SiC (P63mc), Ti on Si's site at the threading edge (a-type) dislocation, 4H polytype, Burgers vector 1/3⟨11-20⟩, line along [0001], glide plane (1-100), lowest core structure found, one defect per 10.1 Å of line
functional: DFT (r2SCAN)
distance from Ti to its nearest atom (at the core, charge 0): 2.09 Å
Löwdin charge of Ti (at the core, charge 0): 1.26 e
distance of its best site from the core's centre (charge 0): 1.4 Å
excess Voronoi volume of its best site in the clean core (charge 0): 27.3 %